Calculated properties

Crystal; Symmetry; System; Method; Remark; Result
Li₂₅Zr₁₂CN₂₃; Cm; neutral N vacancy, under nitrogen-rich conditions; r2SCAN; -; E_f 4.14 eV
hafnium metal; P6̄2m; -; r2SCAN; -; enthalpy of formation 0.09 eV per atom
Ni4TlPb4Bi8; P21; -; r2SCAN; -; "G 6 GPa; elastic modulus (E) 17 GPa"
ordered NaBa₁.₅Ca₂.₅B₃N₆; P2/m; -; r2SCAN; -; energy relative to the most stable decomposition products -7 meV/atom
Al₅P₃Te₃; Cc; -; r2SCAN; -; total magnetic moment per atom 0.00 Bohr magnetons per atom
CaAs₂; P2₁/m; (110) facet; r2SCAN+rVV10; perhaps lowered by a distortion; surface energy per unit area 0.70 J/m^2
bismuth orthogermanate; I4̄3d; -; PBEsol; -; B0 56 GPa
TlNbO₄; P2/c; -; HSE06; -; total magnetic moment per atom 0.00 Bohr magnetons per atom
Ti₂₇CuC₂₆; Fm3̄m; non-spin-polarized; r2SCAN; -; calculated electronic band gap 0.00 eV
LaBi₈Fe₇(BO₃)₁₆; P1̄; -; r2SCAN+U; -; enthalpy of formation -2.20 eV per atom
BiZnO₂Cl; P4mm; -; r2SCAN+D4; -; "G 25 GPa; elastic modulus (E) 67 GPa"
gallium orthovanadate; Cmcm; (110) facet, on: cation; r2SCAN+U+rVV10; with the H2O split; E_ads(H₂O) on a metal or metalloid ion -2.68 eV
In3AsTe3; Cm; -; r2SCAN+rVV10; -; total magnetic moment per atom 0.00 Bohr magnetons per atom
Zr₃₂O₉N₂₇; P31m; -; r2SCAN; -; "G 134 GPa; elastic modulus (E) 333 GPa"
Ru₉Al₇; Pm3̄m; -; PBEsol; -; average volume per atom 13.2 Å^3/atom
Ti₉O₂N₈; C2/m; -; r2SCAN; -; "G 162 GPa; elastic modulus (E) 398 GPa"
lanthanum pyrosilicate; P2₁/m; (101) facet; r2SCAN; -; surface energy per unit area 0.93 J/m^2
Sr3TaAs3O; Pnma; -; r2SCAN+rVV10; -; B0 50 GPa
MnCo₇; Fm3̄m; -; r2SCAN; -; enthalpy of formation 0.00 eV per atom
SrBiZnVO6; Pnma; (210) surface; r2SCAN; -; surface energy per unit area 0.76 J/m^2
MgW₂N₄; Pnnm; -; r2SCAN; -; enthalpy of formation -0.59 eV per atom
Be2TeSe; P41212; -; r2SCAN+rVV10; -; B0 63 GPa
KBiTe2; R-3m; -; r2SCAN; -; B0 28 GPa
Si₂O₃S₂; C2/c; -; the study of doping limits (r2SCAN, against HSE06's band edges); -; p-type Fermi-level pinning energy above the valence-band maximum -0.72 eV
Al₃Mo₈N₁₆; P2/m; (001) facet; r2SCAN; -; WF 5.10 eV
RbAlTiO₄; P1̄; -; r2SCAN+rVV10; -; enthalpy of formation -3.08 eV per atom
cadmium pyrotantalate; Fd3̄m; (111) facet; r2SCAN; -; surface energy per unit area 1.43 J/m^2
Ca2HgAl; Fm-3m; (110) surface; r2SCAN; -; adsorption energy of intact NH₃ (r²SCAN) -0.78 eV
Mg₃MoO₆; R3̄; -; HSEsol; -; average volume per atom 10.6 Å^3/atom
In₂Ti₄N₃; R3̄m; -; LDA; -; B0 180 GPa
Ti₂CoAl₃; P4/mmm; (103) facet; r2SCAN; -; WF 4.51 eV
NaU₂Hf₄P₇; P6̄m2; (0001) facet; r2SCAN; -; surface energy per unit area 0.64 J/m^2